Within r2SCAN on r2SCAN+rVV10 geometries, a surface Ru atom (bonded to H and 9 Ru; level with the adsorbate-free surface's top heavy atom; one of 2 alike) beside the adsorbed product of the step NH3 → NH2* + H* (NH3 dissociates at a bond to H) on pristine ruthenium (0001) substrate (0.99 nm⁻² coverage) (remark: the product may have lower forms) is found to have a ground-state q_Bader(Ru) of 0.01 e and a Bader charge of Ru with the core hole (hole charge included) of -0.27 e.